When CsRbBr6 (space group I422) is calculated with DFT (r2SCAN), the net magnetic moment μ is 0.00 Bohr magnetons per atom.
When BaTiN2 (space group P4/nmm) is calculated with r2SCAN+rVV10, the average volume per atom is 15.8 Å³ per atom.
We ran hybrid DFT (HSE06) on rhombohedral BaTiO3 (space group R3m) and found that its calculated band gap is 3.83 eV. In experiments on BaTiO3 (P4mm), the band gap is 3.3 eV (n-type).
When Hf3Ni3Ga (space group Cmcm) is calculated with r2SCAN+rVV10, the average volume per atom is 15.6 Å³ per atom.